Calculated properties

KTh3As4 in R-3m
functional: r²SCAN
formation energy: -1.40 eV per atom

Rh3Cu/Ru(0001) under −2% strain
functional: VASP (RPBE)
d-band centre: -1.79 eV
lowest exchange energy with the second layer: 0.46 eV
height of OH above the scaling line: -0.06 eV
overpotential of oxygen reduction: 1.32 V

RbLiS in P4/nmm
functional: r²SCAN+rVV10
formation energy: -1.41 eV per atom

PbSbO2Cl in I4mm
functional: HSE
calculated band gap: 2.64 eV

TlBiCl6 in C2, (001) surface
functional: vdW-DF3-opt2
ionization potential: 7.77 eV

NV⁻ in 3C-SiC with back Sn+Sn+Sn at (−0.1, −0.1, −1)% strain
functional: our DFT code (PBE, 216 sites)
zero-field splitting D: 1048 MHz
contact coupling a of ¹³C at C1: 78.4 MHz
dipolar coupling b of ¹³C at C1: 20.5 MHz

Ba2OsH6 in Fm-3m, H self-interstitial (H_i)
functional: the study of a defect (r²SCAN, against HSE06's band edges)
defect's formation energy in mid-gap, under the growth that favours it: 0.98 eV

La2W2C3 in C2/m
functional: r²SCAN
density: 9.79 g/cm³
energy above competing phases: 24 meV/atom
cohesive energy: 6.90 eV/atom
states at Fermi level: 0.33 per eV per atom